Formula; Symmetry; Case; Method; Remark; Result
AlMo3; Pm-3n, cubic; freestanding (100) thin film (t = 0.43 nm), 3 atomic layers, both faces Al/Mo-terminated, 300 K, current along the less conductive in-plane <100> axis; PBEsol + non-self-consistent spin-orbit coupling on rescaled r2SCAN geometries; "not checked against measurements; functionals differ widely on its moments"; "ballistic conductance per width 5.07 G₀/nm; ballistic conductance per cross-sectional area 0.913 ×10¹⁵ S/m²; ratio to the bulk's ballistic conductance per area 1.65; ratio to the bulk's conductivity (at the same constant relaxation time) 1.29"
sapphire (Al2O3); -; substitutional Mg impurity at the Al site neighboring interstitial H, charge -1, spin 1/2, about C3 symmetry, nucleus: O with 4 Al at 1.88 to 1.99 Å and 1 H at 2.03 Å, 2.03 Å from the atom with the most spin, mean of 3 alike; HSE06; this charge is never the stable one; "principal ¹⁷O hyperfine value (smallest in size) -30.7 MHz; principal ¹⁷O hyperfine value (middle in size) -30.8 MHz; principal ¹⁷O hyperfine value (largest in size) -60.6 MHz; core-polarization part of the isotropic ¹⁷O hyperfine coupling 7.42 MHz"
a-HfO2 with 6.7 F/nm²; -; reaction Hf* + 4 F* + 2 SiCl4(g) → Hf vacancy + HfF2Cl2(g) + 2 SiFCl3(g) at a top Hf atom (originally bonded to 5 F and 1 O), 1.19 nm² cell; RPBE//r2SCAN+rVV10; "r2SCAN+rVV10 missed its lab check on which materials etch; one patch of a glass that a learned potential made; the surface is metastable, as it has a lower form"; overall reaction energy per atom removed 1.03 eV
pair of neutral S and Mo atoms in vacuum; -; lowest electronic state found, classical scattering by the repulsive part of the potential, by centre-of-mass energy; scalar-relativistic MP2; "not checked against measurements; less sure, as one determinant describes the pair poorly"; "momentum-transfer cross section (at 100 eV) 3.81 Å²; momentum-transfer cross section (at 300 eV) 2.36 Å²; momentum-transfer cross section (at 1000 eV) 1.18 Å²; momentum-transfer cross section (at 3000 eV) 0.569 Å²"
Ni3La7; P6_3mc, hexagonal; r2SCAN structure; PBEsol + Boltzmann transport with a constant mean free path; not checked against measurements; "transverse orbital magnetoresistance Δρ/ρ (averaged over three axes, with field times mean free path at 100 T nm) 6.0 %; transverse orbital magnetoresistance Δρ/ρ (averaged over three axes, with field times mean free path at 1000 T nm) 130 %; longitudinal orbital magnetoresistance Δρ/ρ (averaged over three axes, with field times mean free path at 100 T nm) 2.7 %; longitudinal orbital magnetoresistance Δρ/ρ (averaged over three axes, with field times mean free path at 1000 T nm) 36 %"
non-crystalline InGaZnO4; -; "Ga atom (neighbours O at 1.82, 1.85, 1.85 and 1.88 Å; nearest metal Zn at 2.82 Å), defect-free, quenched sample 6"; r2SCAN; "not checked against measurements; a learned potential made the glass"; initial-state Ga 1s binding-energy shift (relative to its element's mean in the defect-free film) 0.16 eV
amorphous gallium zinc oxide with an atomic Ga:Zn ratio of 2:1; -; "O atom (bonded to 3 Ga; 3.00 Å from the defect) at interstitial H (charge +1; as a hydroxyl; nearest metals Ga at 2.4 Å, Zn at 2.5 Å, Ga at 2.7 Å, Ga at 2.8 Å and Zn at 2.8 Å)"; r2SCAN; "not checked against measurements; a learned potential made the glass; without the cell's charged background, about 0.2 eV higher per unit of positive charge; with the core hole its sign may differ"; "initial-state O 1s binding-energy shift (relative to its element's mean in the defect-free film) 0.63 eV; initial-state O 1s binding-energy shift (relative to the same atom without the defect) 0.06 eV"
the reaction dmap* → CH3N(CH3)CH2C(CH3)O* + H* on Ni/Si-terminated NiSi(111) precovered with 10.4 O per nm²; -; 1.16 nm² cell, dmap: 1-dimethylamino-2-propoxide; RPBE//rev-vdW-DF2; "the layer has a lower arrangement that the search missed; the surface itself rearranges; the layer rearranges into a lower form than its reference; the search may have missed a lower arrangement of the layer; may include a further rebuilding of the surface"; energy of the transition state less that on the clean surface, both relative to the gas 0.35 eV
cluster of 4 Rh atoms on α-cristobalite SiO2(101) with 4.9 surface F per nm²; -; lowest form found, unreacted with the surface; PBEsol; "the same calculation in r2SCAN+rVV10 missed its lab check; rests on an intact structure that is metastable against reacting with the surface; a cluster changed between flat and heaped in this method; the flat form isn't level"; "energy per atom relative to the bulk metal 3.25 eV; binding energy per atom against free atoms (positive if bound) 3.43 eV; energy to split into adsorbed clusters of 2 and 2 atoms 5.54 eV"
amorphous In-Ga-Zn oxide (In:Ga:Zn = 1:1:2); -; "In atom (bonded to 6 O; 3.55 Å from the defect) at an O vacancy holding two H (charge +2; as one H on metal and a hydroxyl; the missing O was bonded to 2 In and 2 Zn; nearest metals In at 2.0 Å, Zn at 2.5 Å, In at 2.8 Å, Zn at 3.1 Å and Zn at 3.5 Å)"; LAK on r2SCAN geometries; "such values missed their lab check, which had only other elements; a learned potential made the glass"; quadrupole coupling C_Q of ¹¹⁵In -177 MHz
sphalerite-structure Al0.67Sc0.33N:Gd (4.17 at.% of cations); -; stress-free, one quasi-random Al30Sc16Gd2N48 cell; PBEsol; "the same calculation in HSE06 missed its lab check; 4f levels left out"; calculated band gap (counting any defect levels) 2.56 eV
silicon adatom on a free-standing trigonal-prismatic (2H) MoS2 monolayer; -; -; rev-vdW-DF2; not checked against measurements; formation energy when neutral (from diamond-structure Si) 3.09 eV
AlCl/Ni(111); -; 0.85 nm² cell; RPBE//rev-vdW-DF2; "not checked against measurements; lies above a mixture of thinner and denser layers in rev-vdW-DF2"; mean adsorption energy per adsorbate (negative if bound) (2.4 per nm²) -2.50 eV
regular network In-O bond near the interface of a-In3GaZn2O8 with an a-Al2O3 overlayer; -; 1.7 Å into the amorphous In3GaZn2O8 from interface 1, total charge 0, reaction: among the atoms of In-O + HF, a step that breaks In-O, Zn-O, O-Al and O-H and forms Ga-F, In-O, In-O and O-H; r2SCAN + transition-state theory with a kT/h prefactor; "one path at one site in one model; a more direct path may be much lower; not checked against measurements"; "log10 of the zero-point-corrected forward rate per second (at 125 °C) 4.3; log10 of the zero-point-corrected forward rate per second (at 400 °C) 8.1; log10 of the zero-point-corrected reverse rate per second (at 125 °C) -6.9; log10 of the zero-point-corrected reverse rate per second (at 400 °C) 1.5"
amorphous In-Ga-Zn oxide (In:Ga:Zn = 4:1:1); -; "O atom (neighbours Ga at 1.82 Å (which has 4 O), Zn at 1.85 Å (4 O), In at 2.22 Å (4 O); 3.37 Å from the defect) at an O vacancy (charge 0; the missing O was bonded to 3 In and 1 Ga; nearest metals Ga at 1.5 Å, In at 1.8 Å, In at 2.3 Å, In at 2.8 Å and In at 3.8 Å)"; r2SCAN with a full core hole; "such values missed their lab check; a learned potential made the glass"; "shift of the onset of the O K-edge absorption (relative to the same atom without the defect) -0.23 eV; shift of the centroid of the O K-edge absorption (relative to the same atom without the defect) 0.07 eV"
gas-phase dissociative electron attachment e⁻ + Sb(vinyl)2 → Sb(vinyl) + C2H3⁻; -; -; ωB97M-V//ωB97X-D3(BJ); not checked against measurements; thermochemical threshold energy at 0 K 2.02 eV